harmonic transition-state theory on rev-vdW-DF2 gives the decomposition of surface-bound CH₂OH to surface-bound CHOH and hydrogen adatom on Cu(111) (remark: this method missed its lab check on barriers) a log₁₀ of the forward rate constant k_f (s⁻¹) at 200 °C of 5.3, a log₁₀ of the forward rate constant k_f (s⁻¹) at 300 °C of 6.6, a log₁₀ of the forward rate constant k_f (s⁻¹) at 400 °C of 7.6 and a base-10 logarithm of the per-site reverse rate constant in s⁻¹ at 300 °C and unit coverages of 9.4. transition-state theory on r2SCAN+rVV10 gives the reaction [C5H7O2]* + Mo(C6H6)2 → [C5H7O2]Mo(C6H6)* + C6H6 at a full inhibitor layer of acetylacetone (enol) (bound by Hacac → C5H7O2* + ½ H2; 3.4 per nm²) on TiN (100), bare (A = 1.78 nm², P = 10 Pa) (remark: not checked against measurements; a higher saddle may lie on the way; a spectator ligand has slipped on or left its metal; a structure isn't fully relaxed; an unconfirmed saddle; its electronic state is in doubt; with estimated vibrations) a log10(net TOF / s⁻¹) at 150 °C, without competing reactions of -40.6, a log10(net TOF / s⁻¹) at 250 °C, without competing reactions of -32.8 and a log10(net TOF / s⁻¹) at 350 °C, without competing reactions of -27.5. PBEsol on r2SCAN geometries gives an extra Ru atom in hydrogenated amorphous silicon, with 10% H (charge +1, mean over cells) (remark: not checked against measurements; a learned potential made the glass; a saddle is unconfirmed; a lower path may be missing; charge or spin leaves the guest in some cells) a barrier to diffuse 10 Å from its lowest-energy site of 2.11 eV. LAK on r2SCAN geometries gives an O atom (bonded to 2 In and 2 Zn at 1.95 to 2.20 Å) in InGaZnO₄ (amorphous, low density, 4.75 g/cm³) (no defects, quench #4) (remark: such values missed their lab check; a learned potential made the glass) a ¹⁷O quadrupolar coupling constant C_Q of -1.20 MHz. r2SCAN+rVV10 predicts that HfO₂:Mg (Pca2₁, 3.12% cation-site substitution, 1.56% of O sites vacant for charge balance) (uniform cation-plane-crossing switching path through Pbcm (oxygen crosses), (111) film, ε_biax = -2%, one quasirandom Hf₃₁MgO₆₃ cell) has an average displacement of the anions with respect to the cations of 0.669 Å and an effective anion charge averaged over the switching path of -2.01 e. harmonic transition-state theory on rev-vdW-DF2 gives the decomposition of surface-bound WOF₄ to surface-bound WOF₃ and fluorine adatom on W(110) (remark: this method missed its lab check on barriers) a log₁₀ of the forward rate constant k_f (s⁻¹) at 200 °C of 11.4, a log₁₀ of the forward rate constant k_f (s⁻¹) at 300 °C of 11.7, a log₁₀ of the forward rate constant k_f (s⁻¹) at 400 °C of 11.9, a base-10 logarithm of the per-site reverse rate constant in s⁻¹ at 300 °C and unit coverages of 4.7 and a log10 of the reaction probability per incident gas molecule at 300 °C of 0.0. ωB97M-V//ωB97X-D3(BJ) gives dissociative electron attachment to gas-phase As(OH)₃ producing As(OH)₂⁻ and OH (remark: not checked against measurements) a thermochemical threshold E_th(0 K) of 3.11 eV. HSE06 gives Cr at the Si position in α-quartz silica (charge +1, spin 1/2, about C2 symmetry, nucleus: O with 1 Cr at 1.68 Å and 1 Si at 1.69 Å, 1.68 Å from the atom with the most spin, mean of 2 alike) an isotropic ¹⁷O HFCC of -0.06 MHz, an anisotropic ¹⁷O hyperfine coupling constant b (A∥ = a + 2b) of -10.6 MHz, a ¹⁷O quadrupole coupling constant of -4.09 MHz, a η_Q of 0.68, a spin density integrated over the atom's Voronoi cell of 0.001 electrons and a local p-channel spin population (PAW-sphere projection) of -0.007 electrons. r2SCAN with HSE06 band edges gives a C interstitial defect in Si (silicon) (remark: a lower state may be missing; such peaks were too low in GaN) a vertical emission energy for radiative electron capture by the +1 state of 0.56 eV. r2SCAN+rVV10 predicts that the reaction Hf(OtBu)4 → Hf(OtBu)3* + OtBu* (Hf(OtBu)4 = tetrakis(tert-butoxo)hafnium) at a full inhibitor layer of acetylacetone (enol) (bound by Hacac → C5H7O2* + ½ H2; 2.5 per nm²) on bare (0001) face of ruthenium (1.57 nm² surface unit cell) (remark: an unconfirmed saddle; the inhibitors move aside, over an unknown barrier) has a d(Hf–O) of the reacting pair at the TS of 2.93 Å and a d(O–Ru) of the reacting pair at the TS of 2.94 Å. RPBE//rev-vdW-DF2 gives SiHN(C(CH3)(NCH(CH3)2))(CH(CH3)2) adsorbed on Ni/Si-terminated NiSi(010) (axes b < a < c) (remark: the same calculation in rev-vdW-DF2 missed its lab check) a ΔE_f [CH₄(g)/NH₃(g)/SiH₄(g)/H₂(g) reference] of 7.89 eV. r²SCAN gives a Ga atom (bonded to 5 O; 3.53 Å from the defect) at an O vacancy (charge 0; the missing O was bonded to 1 In and 2 Ga; nearest metals Ga at 1.4 Å, Ga at 1.7 Å, In at 2.3 Å, Ga at 3.5 Å and Zn at 3.6 Å) in In-Ga-Zn oxide (amorphous, 2:3:1 metal atomic ratio) (remark: such values missed their lab check; a learned potential made the glass) a ⁷¹Ga QCC (C_Q) of 15.2 MHz and an asymmetry parameter η of the electric field gradient tensor of 0.34. HSE06//r2SCAN+rVV10 gives the originally adsorbate-free (101) facet of anatase TiO₂ after an uptake of 2.6 HCl per nm² (surface unit cell of 1.16 nm²) a valence band maximum of the slab relative to vacuum of -8.52 eV and a conduction band minimum of the slab relative to vacuum of -5.18 eV. PBEsol ΔSCF on HSE06 geometries predicts that a Si atom (bonded to 1 H at 1.79 Å and 3 C at 1.84 to 1.85 Å; bonded to the added H; 5.9 Å into the 4H-SiC from the interface at the Si face (0001) of 4H-SiC) at interstitial H (charge +1; 4.5 Å into the 4H-SiC from the interface at the Si face (0001) of 4H-SiC) in a stack of nitrided SiO₂ film on the polar 4H-SiC surfaces (remark: atoms' shifts narrowly missed their lab check; one small model of the interface; the frozen core made Si's shifts 12% too large in test molecules) has a Si 2p binding energy minus its average over interior sites of the 4H-SiC without the defect of 0.99 eV, an initial-state term of the Si 2p XPS chemical shift, measured from the mean peak position within the 4H-SiC of the defect-free model of 1.06 eV and a core-hole relaxation contribution to the Si 2p chemical shift vs. the defect-free 4H-SiC interior average of -0.07 eV. rev-vdW-DF2 gives the Ni(111) surface reaction cyclo[CH₂CH₂CH₂CHCHCH]* → 1,3-cyclohexadiene* + H* (chd: 1,3-cyclohexadiene) a breaking C-H bond distance at the TS of 1.46 Å, a magnitude of the imaginary frequency at the transition state in the rigid-slab approximation of 831 cm-1, a net charge on the adsorbate at the saddle point (Bader partitioning) of -0.27 e and a zero-point vibrational energy correction to the forward reaction barrier of -0.15 eV. LAK on r2SCAN geometries predicts that an In atom (bonded to 5 O; 3.81 Å from the defect) at an O vacancy holding two H (charge 0; as two H on metals; the missing O was bonded to 2 In and 2 Zn; nearest metals Zn at 2.0 Å, In at 2.1 Å, In at 2.2 Å, Zn at 2.5 Å and Zn at 3.4 Å) in In-Ga-Zn oxide (amorphous, 2:1:1 metal atomic ratio) (remark: such values missed their lab check, which had only other elements; a learned potential made the glass; the sign means little, as η is near 1) has a quadrupole coupling constant C_Q of ¹¹⁵In of 181 MHz. RPBE on rescaled r2SCAN geometries gives a free-standing (110) slab, 1.81 nm thick, of MoSi₂ (molybdenum disilicide) (I4/mmm) (8-atomic-layer slab, ordered O adsorption on the top side at a coverage of 5.6 × 10¹⁴ atoms/cm², conduction along [1-10] at 300 K) (remark: not checked against measurements) a width-normalized ballistic conductance of 5.49 G₀/nm, a ballistic conductance per unit cross-sectional area of 0.233 ×10¹⁵ S/m², a specific ballistic conductance (G/A) divided by its bulk value of 2.01, a (σ/τ)/(σ/τ)_bulk at equal constant τ of 1.09 and a G_bal/G_bal,clean along the same crystal direction of 0.809. HSE06 predicts that In on Hf's site in monoclinic HfO2 (P21/c) (charge 0, spin 1/2, about C1 symmetry, nucleus: O with 2 Hf at 2.03 to 2.08 Å and 1 In at 2.09 Å, 2.72 Å from the atom with the most spin) (remark: a lower, rearranged state exists) has an isotropic ¹⁷O HFCC of -6.32 MHz, an anisotropic ¹⁷O hyperfine coupling constant b (A∥ = a + 2b) of -5.27 MHz, a ¹⁷O quadrupole coupling constant of -2.56 MHz, a η_Q of 0.73, a spin density integrated over the atom's Voronoi cell of 0.029 electrons and a spin-up minus spin-down s occupation in the atom's PAW sphere of 0.001 electrons. harmonic transition-state theory on optB88-vdW//rev-vdW-DF2 predicts that the reaction MoCl5* → MoCl4* + Cl* on Mo(110) precovered with 23.2 B per nm² (1.12 nm² cell) (remark: the same calculation in rev-vdW-DF2 missed its lab check on clean surfaces' barriers; the saddle is mainly another motion than the bond's breaking; further bonds break past the saddle) has a log₁₀ of the forward rate constant k_f (s⁻¹) at 200 °C of 9.6, a log₁₀ of the forward rate constant k_f (s⁻¹) at 300 °C of 10.0, a log₁₀ of the forward rate constant k_f (s⁻¹) at 400 °C of 10.3 and a log10 of the reaction probability per incident gas molecule at 300 °C of 0.0. r²SCAN predicts that a Si dangling bond (backed by two O and one Si) near the interface of SiO2 on Si(001) (model 2) (0.9 Å into the amorphous SiO2 from interface 1, total charge -1, reaction: Si-H + H in a bond of the channel → bare Si + H2) (remark: one path at one site in one model; the bonds that change differ from those named; an end point may not be fully relaxed; the same calculation in HSE06 missed its lab check) has an E_a,fwd of 1.14 eV, an energy of the transition state relative to the final state of 0.26 eV and a reaction energy of 0.88 eV. r2SCAN+rVV10 gives Hf₀.₅Zr₀.₅O₂ in the antipolar Pbca structure, dual-substituted on the cation sublattice with 6.25% Ca and 12.5% Nb (unstressed, disorder represented by a single Hf₁₃Zr₁₃Nb₄Ca₂O₆₄ quasirandom cell) a Nb effective coordination number of 6.4, an average first-shell bond length of Nb of 2.043 Å, a Hf effective coordination number of 6.8, an average first-shell bond length of Hf of 2.133 Å, a Zr effective coordination number of 6.7 and an average first-shell bond length of Zr of 2.144 Å. r2SCAN+rVV10 gives a 4-atom Co cluster on bare MgO(100) (lowest form found, unreacted with the surface) (remark: this method missed its lab check; the reference is hcp Co, though this method puts fcc lower) an E_form per atom (vs. bulk metal) of 2.26 eV. HSE06 predicts that molecular O₂ at an interstitial site in a-In-Zn-O (In:Zn atomic ratio 1:2) (mean for sites next to voids, Fermi energy at the conduction band edge, with respect to gaseous O₂) (remark: a learned potential made the glass; not checked against measurements, and a related check on crystals missed; without dispersion) has a ΔE_f (charge 0) of 1.36 eV, a ΔE_f (charge -1) of 0.64 eV and a ΔE_f (charge -2) of 0.27 eV. HSE06 gives oxygen vacancy (V_O) close to the interface between amorphous Hf₀.₅Zr₀.₅O₂ and amorphous SiO₂ (z = 0.3 Å into a-Hf₀.₅Zr₀.₅O₂ (z = 0 at interface 1), bonding neighbors: 1 Si, 1 Zr) (remark: one site in one model) a net spin magnetic moment in charge state 0 of 0.00 μ_B and a shortest Si-Zr distance across the vacancy in charge state 0 of 2.88 Å. harmonic transition-state theory on RPBE//rev-vdW-DF2 predicts that the dissociation step *CF₃C(O)CC(CF₃)O → *CC(CF₃)O + *CF₃CO on the (111) facet of Ir has a log₁₀ of the forward rate constant k_f (s⁻¹) at 200 °C of 5.1, a log₁₀ of the forward rate constant k_f (s⁻¹) at 300 °C of 6.4, a log₁₀ of the forward rate constant k_f (s⁻¹) at 400 °C of 7.3 and a base-10 logarithm of the per-site reverse rate constant in s⁻¹ at 300 °C and unit coverages of 3.5. r2SCAN ΔSCF gives an N atom (bonded to 6 Ti at 2.09 to 2.13 Å; 3.0 Å from the defect's centre; 2.1 Å into the electrode from the electrode's outer plane against the amorphous HfO2) at O on N's site (4.2 Å into the electrode from the electrode's outer plane against the amorphous HfO2) in a stack of MIM capacitor with TiN(001) electrodes, amorphous HfO₂ and amorphous SiO₂ dielectrics and 1.7 added O per nm² (remark: atoms' shifts narrowly missed their lab check; one small model of the interface) a defect-induced shift in the N 1s binding energy of the same atom of 0.10 eV. harmonic transition-state theory on r2SCAN+rVV10//rev-vdW-DF2 gives the reaction SiH4* → SiH3* + H* on Si-terminated C49-TiSi2(021) (axes a < c < b) (remark: the same calculation in rev-vdW-DF2 missed its lab check on barriers) a log₁₀ of the forward rate constant k_f (s⁻¹) at 200 °C of 12.3, a log₁₀ of the forward rate constant k_f (s⁻¹) at 300 °C of 12.3, a log₁₀ of the forward rate constant k_f (s⁻¹) at 400 °C of 12.3, a base-10 logarithm of the per-site reverse rate constant in s⁻¹ at 300 °C and unit coverages of 1.3 and a log10 of the reaction probability per incident gas molecule at 300 °C of -1.1. r2SCAN ΔSCF on r2SCAN+rVV10 geometries gives a Cl atom (in Cl3Hf; bonded to Hf, and to Zn of the surface) of reacted HfCl4 (split into Cl3Hf (on F, O and Zn) and Cl (on Zn)) on fluorinated wurtzite ZnO(10-10), with 11.9 F per nm² (coverage 0.75 per nm²) (remark: not checked against measurements; the surface is metastable, as it has a lower form; other products may be lower) a Cl 2p3/2 binding energy shift relative to Cl bonded to Hf in gas-phase HfCl₄ of -0.26 eV, an initial-state component of the Cl 2p3/2 binding energy shift with respect to Cl bound to Hf in gaseous HfCl₄ of 0.96 eV and a final-state contribution to the Cl 2p3/2 core-level shift relative to Cl bonded to Hf in gas-phase HfCl₄ of -1.22 eV. B3LYP-D4/C-PCM gives the first transition state in the aqueous cleavage of the Si-C bond of Si(OH)3-CH2SiH3 (a cluster model of SiC or SiCO) by OH⁻ (no further explicit waters, etchant at 1 mol/L, associative path; at this point: Si-O forms) an internuclear distance of the scissile Si–C bond to the leaving group of 1.864 Å, an imaginary frequency (absolute value) of 204 cm-1, a forming Si–O bond distance of 2.399 Å and a ∠(forming bond, bond to LG) of 87 degrees. HSE06 gives Si at the In position next to N at the O position in c-indium oxide (charge +1, spin 1/2, on the In site with 6 O at a mean 2.19 Å, about C1 symmetry, nucleus: O with 1 Si at 1.68 Å and 2 In at 2.44 to 2.45 Å, 2.86 Å from the atom with the most spin) (remark: this charge is never the stable one) a ¹⁷O HFC principal value A_ii (lowest in magnitude) of -0.88 MHz, a ¹⁷O HFC principal value A_ii (second largest in magnitude) of -1.11 MHz, a ¹⁷O A-tensor eigenvalue of largest magnitude of -14.3 MHz and a core spin-polarisation contribution to A_iso(¹⁷O) of 3.38 MHz. r2SCAN + dilute-defect thermodynamics gives CaSi (Cmcm) (0.2 at.% excess Si) (remark: this method missed its lab check on diffusion in compounds; uses lower magnetic states in which it wasn't relaxed) a Q_eff (Ca vacancy, ∥ c, 300 °C), formation plus migration of 1.48 eV, a Q_eff (Si vacancy, ∥ c, 300 °C), formation plus migration of 3.25 eV, an Arrhenius activation energy of D_c for the Ca antisite-vacancy pair at 300 °C, including defect formation and migration of 8.96 eV, an effective activation energy for divacancy-mediated diffusion along the c axis at 300 °C (formation + migration) of 3.49 eV and an effective activation energy of Ca interstitial diffusion along the c axis at 300 °C (formation + migration) of 6.28 eV. r²SCAN gives Mg at the Al position next to B at the Al position in AlN (aluminum nitride) (most favourable atomic arrangement for each defect charge) (remark: not checked against measurements) a lowest principal elastic dipole moment at charge +1 and E_F = E_v (positive sign: defect expands the lattice) of -3.2 eV, an intermediate principal value of the force dipole tensor (elastic dipole, positive for dilation of the crystal) in the +1 charge state, E_F at the valence band top of -1.1 eV and a most positive principal value of the elastic dipole tensor for charge state +1, Fermi level pinned at the VBM (positive for an expansive defect) of 6.6 eV.